First-principles data

Within RPBE//rev-vdW-DF2, atomic P adsorbed on Al/Sc-terminated Al3Sc(111) (remark: the same calculation in rev-vdW-DF2 missed its lab check) is found to have a formation energy referenced to gas-phase PH3 and H2 of -0.92 eV.
Vacancy-mediated migration of copper in hexagonal Ta2AlC (P63/mmc, no. 194) (on Al's site, paired with a vacancy of Al) was studied in RPBE on r2SCAN geometries (remark: the same calculation in r2SCAN missed its lab check; diffusion in real samples may be far faster), where its activation energy of diffusion with equilibrium vacancies, referenced to bulk Al equals 3.48 eV.
Within HSE06, an yttrium-for-aluminum substitution in alpha-Al2O3 (charge +1, spin 1/2, about C1 symmetry, nucleus: Al with 5 O at 1.79 to 2.00 Å, 2.34 Å from the atom with the most spin) (remark: the isotropic part lacks core polarization) is found to have a smallest-magnitude principal component of A(²⁷Al) of -15.7 MHz, a ²⁷Al principal hyperfine constant Aii (middle in magnitude) of -16.4 MHz and a largest-magnitude principal value of the ²⁷Al hyperfine tensor of -17.1 MHz.
Within r2SCAN-D4//ωB97X-D3(BJ), the EI fragmentation Ir(CO)(NH3) + e⁻ → [NH3]⁺ + Ir(CO) + 2e⁻ (gas phase) (remark: not checked against measurements) is found to have a thermochemical onset at 0 K of 11.73 eV.
Within PBEsol, substoichiometric antipolar Pbca Hf0.25Zr0.75O2 missing 1.56% of its oxygen atoms, with the vacancies uncompensated (stress-free, one quasi-random Zr24Hf8O63 cell) (remark: not checked against measurements) is found to have a smallest pseudocubic lattice constant of 5.015 angstrom, a middle pseudocubic lattice parameter of 5.055 angstrom and a maximum pseudocubic lattice parameter of 5.241 angstrom.
A Zr atom (in C8H23N4Zr; bonded to H and 4 N, and to 2 W of the surface) of reacted Zr(NMe2)4 (split into C8H23N4Zr (on W) and H (on W)) on bare W(110) slab (coverage 0.88 per nm²) was studied in r2SCAN+rVV10 (remark: other products may be lower), where its Zr-H bond distance equals 2.00 angstrom, its smallest bond length d(Zr–N) equals 2.09 angstrom, its distance from Zr to its farthest bonded N neighbor equals 2.50 angstrom, its distance from Zr to the nearest surface W atom equals 2.94 angstrom, its maximum Zr–W bond distance to the substrate equals 3.58 angstrom and its vertical distance above the highest heavy atom of the adsorbate-free surface equals 2.6 angstrom.
A Cl atom (bonded to Si, and to Zn of the surface) of intact adsorbed Si2Cl6 on clean amorphous InGaZnO4 (coverage 0.86 per nm²) was studied in PBEsol ΔSCF on r2SCAN+rVV10 geometries (remark: not checked against measurements; one small patch, and a learned potential made the glass; at best metastable, as a reacted form is lower), where its Cl 2p3/2 binding energy shift relative to Cl bonded to Si in gas-phase Si2Cl6 equals -0.70 eV.
Within PBEsol on r2SCAN geometries, interstitial H (0.4 Å outside the electrode's outer plane that the polarization points towards; nearest its centre are H at 0.0 Å, W at 1.9 Å and W at 1.9 Å) in a stack of slab of orthorhombic Hf0.5Zr0.5O2 between the (001) faces of two tungsten electrodes, with a further 6.0 O atoms per square nanometre (remark: atoms' shifts narrowly missed their lab check; one small model of the interface; the stack has a lower, rebuilt form) is found to have an initial-state ΔBE(W 4f) due to the defect (avg. of 2 atoms, 1.9 Å from defect center) of -0.10 eV, an initial-state contribution to the defect-induced W 4f binding-energy shift of an atom 2.0 Å from the defect's center of 0.23 eV, an initial-state contribution to the defect-induced O 1s binding-energy shift ΔEB of an individual atom 2.4 Å from the defect center (algebraically lower of 2 distinct shifts at that distance) of -0.15 eV, a defect-induced ΔEB(O 1s) (initial state, averaged over 2 atoms 2.4 Å from the defect center, higher of 2 distinct values there) of -0.04 eV, an initial-state contribution to the defect-induced Zr 3d binding-energy shift of an atom 2.4 Å from the defect's center of 0.15 eV and an initial-state contribution to the defect-induced O 1s binding-energy shift of an atom 2.6 Å from the defect's center of -0.02 eV.
An O atom (bonded to 3 In and 1 Zn; 3.17 Å from the defect) at an O vacancy holding one H (charge +1; as H on metal; the missing O was bonded to 3 In and 1 Zn; nearest metals In at 1.9 Å, In at 2.5 Å, In at 2.5 Å, Zn at 2.6 Å and In at 3.3 Å) in amorphous In-Ga-Zn-O (In:Ga:Zn = 5:1:3) was studied in LAK on r2SCAN geometries (remark: such values missed their lab check; a learned potential made the glass; includes a lasting rearrangement of the glass), where its ¹⁷O C_Q equals 3.23 MHz.
Within rev-vdW-DF2, the surface reaction CCO_ads → C2_ads + O_ads on single-crystal Ir(111) (remark: this method missed its lab check) is found to have an energy barrier for the surface reaction from the adsorbed initial state of 3.14 eV.
Within transition-state theory on ωB97M-V//r2SCAN+rVV10, PH3 adsorbed on amorphous HfO2 with 6.7×10¹⁴ OH/cm² (1.19 nm² cell, gas at 10 Pa) (remark: not checked against measurements; one patch of a glass that a learned potential made) is found to have a log10 of the equilibrium fractional coverage by the intact molecule at 250 °C, ignoring reactions of -5.5.
Within r2SCAN+rVV10, the band of the bend of SiH bonded to Ge and two Si (2 modes per cell) at the reacting site after the step Cl* + H* → HCl(g) (at two bonded surface atoms (Ge-Cl and Ge-H)) on otherwise H-terminated Si(110) (1.3 nm² cell) (remark: the product may have lower forms) is found to have an intensity-weighted band centre (harmonic) of 614 cm^-1 and a harmonic frequency of the deuterated isotopologue (D replacing H) of 454 cm^-1.
Within r2SCAN+rVV10, Al0.67Sc0.33N (wurtzite), Zn content 8.33% and Hf content 8.33% of cation sites (stress-free, one quasi-random Al24Sc16Hf4Zn4N48 cell) is found to have an effective coordination number of Zn of 3.9, an average bond length of Zn of 2.056 angstrom, an effective coordination number of N of 3.8 and an average bond length of N of 1.972 angstrom.
gaseous Se(NH2)(OiPr) (name: amido(isopropoxo)selenium) was studied in ωB97X-D3(BJ), where its net Hirshfeld charge on the Se atom equals 0.17 e, its total Hirshfeld charge of the coordinated NH2 group equals -0.03 e and its Hirshfeld charge on the isopropoxide ligand equals -0.14 e.
wurtzite-type Al0.67Sc0.33N with lanthanum substituted on 12.5% of the cation sites (stress-free, one quasi-random Al26Sc16La6N48 cell, single domain) was studied in HSE06 (remark: not checked against measurements), where its elastic stiffness coefficient c11 (Voigt notation) equals 236 GPa, its elastic stiffness coefficient c12 (Voigt notation) equals 133 GPa, its elastic stiffness coefficient c13 (Voigt notation) equals 117 GPa, its elastic stiffness coefficient c33 (Voigt notation) equals 206 GPa and its elastic stiffness coefficient c44 (Voigt notation) equals 80 GPa.
Within r2SCAN on r2SCAN+rVV10 geometries, an I atom (bonded to Hf; one of 4 alike) of intact adsorbed HfI4 on α-quartz SiO2(0001) with 9.7 geminal silanols per nm² (coverage 0.70 per nm²) is found to have a Bader charge on I in the ground state of -0.49 e, a q_Bader(I) with the core hole (hole charge included) of 0.14 e, an adsorbate's uptake of Bader electrons in response to core ionisation (overstates the charge transfer) of 0.09 and a max–min spread in initial-state I 3d5/2 chemical shifts among like atoms of 0.44 eV.
Within LAK + Landauer transport, the antiphase boundary on (1 0 0) with displacement vector 1/3[0 0 1] in C11b WSi2 (remark: the same calculation in r2SCAN missed its lab check on pure metals' clean boundaries; sensitive to the cell, as the crystal has few channels) is found to have a resistance-area product of 8.00 fΩ m², a mean electron reflectance of 50.3 % and a Landauer–Büttiker conductance per unit area of 0.06285 ×10¹⁵ S/m².
Within PBE0-D3(BJ)//ωB97X-D3(BJ), the EI fragmentation GeH2(OH) + e⁻ → [OH]⁺ + GeH2 + 2e⁻ (gas phase) (remark: not checked against measurements) is found to have a thermochemical onset at 0 K of 16.12 eV.
Within r2SCAN+rVV10, the band of the bend of SiH bonded to three C (mixed with the motion of the slab's own bonds; skeletal bend at C bonded to four Si; the 2nd highest in wavenumber of 3 such; 8 modes per cell) at the reacting site after the step SiH4(g) → SiH3* + H* (at two bonded surface atoms (bare Si and bare C)) on SiC(11-20) (4H polytype, otherwise H-capped) (1.1 nm² cell) (remark: the product may have lower forms; less sure, as it couples to atoms that were held) is found to have a contribution of the assigned motion to the band of 74 %.
Within harmonic transition-state theory on r2SCAN+rVV10//rev-vdW-DF2, the reaction Al(CH2CHCH2)(N(CH3)2)* → Al(N(CH3)2)* + CH2CHCH2* on Al/Co-terminated CoAl(110) (remark: the same calculation in rev-vdW-DF2 missed its lab check on barriers; the slab's lower magnetic state isn't used) is found to have a decadic logarithm of the forward rate coefficient in s⁻¹ at 200 °C of 12.6, a decadic logarithm of the forward rate coefficient in s⁻¹ at 300 °C of 12.9, a decadic logarithm of the forward rate coefficient in s⁻¹ at 400 °C of 13.1 and a log10 of the site-normalized backward rate constant in s⁻¹ at unit coverages, 300 °C of 8.4.
A free-standing 0.96 nm diameter [111] nanowire of cubic IrAl (Pm-3m, no. 221) (28 atoms per repeat, as Al14Ir14, 300 K, current along the wire) was studied in PBEsol on rescaled r2SCAN geometries (remark: not checked against measurements; functionals differ widely on its moments; the k-mesh may miscount a channel; very sensitive to the Fermi level), where its G_ball equals 4.09 G₀, its G_ballistic/A equals 0.439 ×10¹⁵ S/m², its conductance per unit cross section relative to bulk in the ballistic limit equals 1.35 and its CRTA conductivity divided by the bulk value at identical τ equals 0.518.
Within r2SCAN+rVV10//rev-vdW-DF2, solid In(CH2SiMe3)3 (CH2SiMe3 has SMILES C[Si](C)(C)[CH2-]) (molecular crystal, space group P-1, 2 formula units per primitive cell) (remark: the same calculation in rev-vdW-DF2 missed its lab check on differences between like compounds; melting and decomposition are ignored) is found to have a base-10 logarithm of the vapor pressure in Pa at 25 °C of -2.4, a base-10 logarithm of the vapor pressure in Pa at 50 °C of -0.8, a base-10 logarithm of the vapor pressure in Pa at 100 °C of 1.8, a base-10 logarithm of the vapor pressure in Pa at 150 °C of 3.8 and a temperature at which the vapour pressure of the solid reaches 1 Torr of 380 K.
Within LDA, SrTiO3 crystallized in a perovskite lattice ((110) film clamped to the lattice of LaNiO3, space group Imma) (remark: not checked against measurements) is found to have an energy of the strained cell relative to the stress-free cell of 75.8 meV per formula unit, a mean biaxial stress (negative if compressive) of -9.4 GPa and an ε_biaxial (positive in tension) of -2.46 %.
the transition state of the gas-phase ligand exchange WCl6 + Al(C2H5)3 → W(C2H5)Cl5 + Al(C2H5)2Cl (singlet path) was studied in ωB97X-D3(BJ), where its abs(ν_imag) equals 121 cm^-1 and its Hirshfeld charge of the first reactant fragment equals 0.21 e.
the Ge–H oxidation reaction of GeH(GeH3)2-H (a model cluster for germanium) with the HO2⁻ ion in aqueous solution (no further explicit waters, etchant at 1 mol/L, one-step oxidation) was studied in ωB97M-V/C-PCM//B3LYP-D4 (remark: this method missed its lab check; with so few waters the separated reactants lie too high, so the etchant seems too reactive), where its ΔGRC relative to isolated reactants (T = 25 °C) equals 29.0 kJ/mol and its ΔG(separated reactants → product complex) at 25 °C equals -351.5 kJ/mol.
Within rev-vdW-DF2, Si(OEt)4 adsorbed on Mo(110), with half a layer of O in threefold hollows (2×1) (coverage 0.89 per nm², reacted: split into SiC6H15O3 (on Mo and O) and C2H5O (on Mo), 1 Si-O bond opened) (remark: not checked against measurements; other products may be lower) is found to have a reactive adsorption energy from the gas (negative if exothermic) of -2.35 eV.
the gas-phase reaction WBr6 + H2O → WBr5(OH) + HBr was studied in transition-state theory on ωB97M-V//PBE0-D3(BJ) (remark: not checked against measurements; the barrier from the reactants' complex may be much higher), where its log10(k′/s⁻¹), with k′ the pseudo-first-order rate constant at 100 Pa co-reactant and 200 °C equals -5.0, its log10(k′/s⁻¹), with k′ the pseudo-first-order rate constant at 100 Pa co-reactant and 300 °C equals -3.5 and its log10(k′/s⁻¹), with k′ the pseudo-first-order rate constant at 100 Pa co-reactant and 400 °C equals -2.5.
Within rev-vdW-DF2, a single Mo atom adsorbed on clean GaAs(110) (remark: the same calculation in r2SCAN+rVV10 missed its lab check on barriers; the search for paths was incomplete; it may sink or react before it hops; a saddle lies slightly off the traced path; it lies within the top layers, so is no ordinary adatom; assumes that the spin changes freely along the path; functionals disagree on its spin) is found to have a lowest hopping diffusion barrier of 1.062 eV and an Ed (hopping, second easiest direction) of 1.932 eV.
a Ga dangling bond (backed by two As and one O) near the interface of Al2O3 on Ga-terminated GaAs(001) (0.5 Å into the GaAs from interface 2, the lower cation-terminated (001) face of GaAs against Al2O3, total charge 0, reaction: Ga• + H2O → Ga-OH + H) was studied in HSE06 (remark: one path at one site in one model; the released atom ends up bonded, not free; the products have a lower arrangement; not checked against measurements), where its reverse reaction barrier equals 0.55 eV.
The 18 Ga atoms in amorphous In-Ga-Zn oxide (In:Ga:Zn = 1:1:2) (defect-free, quenched sample 5) was studied in r²SCAN (remark: not checked against measurements; a learned potential made the glass), where its standard deviation of the initial-state Ga 1s core-level shift across atoms equals 0.22 eV, its lowest Ga 1s core-electron binding energy (CEBE) shift from the site average in the initial-state picture equals -0.39 eV and its most positive initial-state Ga 1s chemical shift from the average binding energy of these gallium atoms equals 0.42 eV.
CHNH2_ad → CHNH_ad + H_ad on the (010) facet of ScSi terminated by both Sc and Si (axis lengths c < a < b) was studied in harmonic transition-state theory on optB88-vdW//rev-vdW-DF2 (remark: the same calculation in rev-vdW-DF2 missed its lab check on barriers), where its decadic logarithm of the forward rate coefficient in s⁻¹ at 200 °C equals 7.0, its decadic logarithm of the forward rate coefficient in s⁻¹ at 300 °C equals 8.2, its decadic logarithm of the forward rate coefficient in s⁻¹ at 400 °C equals 9.0 and its log10 of the site-normalized backward rate constant in s⁻¹ at unit coverages, 300 °C equals -0.5.
Within ωB97M-V//r2SCAN+rVV10, the reaction Ga* + 3 F* + Hacac(g) → Ga vacancy + GaF2(acac)(g) + HF(g) at a top Ga atom (originally bonded to 3 F and 2 O) on fluorine-passivated β-Ga2O3(010) with 11.6 fluorine atoms per nm² (1.37 nm² cell) (remark: r2SCAN+rVV10 missed its lab check on which materials etch; the surface is metastable, as it has a lower form) is found to have an overall reaction energy, normalised to the number of atoms removed of 3.79 eV.